Calculated properties

[HSE06] ordered Hf0.5Zr0.5Cr2 [F-43m], neutral missing Hf atom (v(Hf)), supercell of 24 atoms: density of states within about 0.4 eV of the Fermi energy = 0.845 states/eV per atom
[HISS] (10-10)-oriented Ga3Ni4Mg surface [R-3m], 5.9 Å slab: workfunction = 4.07 eV
[HSE06] Al3Pt2Rh, (110) thin film, roughly 8 Å in thickness, outermost Al sites occupied by Ti: computed band gap = 0.00 eV
[rVV10] Hf3S5Te [P31m]: average electron effective mass = 0.59 m_e